Calculated properties

| crystal | case | theory | remark | trap energy ET − EV for the +1/-1 transition, with respect to the GaN valence band [eV] | Ec − E(+1/-1), GaN [eV] | +1/-1 trap level above the valence band edge of amorphous Al2SiO5 [eV] | EC − Et (+1/-1, a-Al2SiO5) [eV] |
|---|---|---|---|---|---|---|---|
| near-interface interstitial H atom in the Al2SiO5-on-GaN(0001) stack | z = 1.8 Å into the a-Al2SiO5 from interface 1, GaN Ga face (0001) against amorphous Al2SiO5, coordination 1 O (q = +1) and 1 Si (q = -1) | HSE06 hybrid DFT | one site in one model; includes a wider rearrangement of the stack; not converged with the cell's size; its depth differs with its charge; this method missed its lab check | 2.87 | 0.34 | 3.68 | 2.04 |